First-principles data

When HfTaMoC<sub>3</sub> [#164] (P-3m1 atomic arrangement with 0% mixed pairs) is calculated with PBEsol+SOC, the electronic density of states near the Fermi level (within about 0.4 eV) is 0.360 states/eV per atom. When In<sub>3</sub>Cu<sub>5</sub>O<sub>4</sub> [#8] (at a pressure of 1.5 GPa) is calculated with SCAN (remark: doubtful), the electronic density of states near the Fermi level (within about 0.4 eV) is 0.187 states/eV per atom.